DFT results

When rhombohedral ScBi2AlO6 [R-3] is calculated with PBEsol, the a is 5.621 Å, the c lattice constant is 13.24 Å, the ρ is 8.056 g cm⁻³ and the mean distance to the closest neighbouring atom is 2.034 Å. We ran SevenNet-0+D3(BJ) (machine-learned potential) on rhombohedral VCr2AlO6 [R3] (remark: not the ground state) and found that its atomic volume is 9.9 A^3/atom.